Fr₅Am₂S₄ICl₈ (space group Immm) by r2SCAN+rVV10 -> nearest neighbours (S–S) 2.01 Å, nearest neighbours (Am–Cl) 2.69 Å, nearest neighbours (Fr–Cl) 3.53 Å, nearest neighbours (Fr–I) 3.74 Å
Sr₂Cu₃ZnGe₄ (space group P4̄m2) by r2SCAN -> nearest neighbours (Cu–Ge) 2.48 Å, nearest neighbours (Zn–Ge) 2.54 Å, nearest neighbours (Sr–Ge) 3.23 Å